Calculated properties

DFT (r2SCAN) gives hcp-Ru(0001) slab with one Ti atom adsorbed per supercell (101 Å² surface cell) an average Ru–Ti bond length between deposited atoms and the substrate of 2.37 angstrom.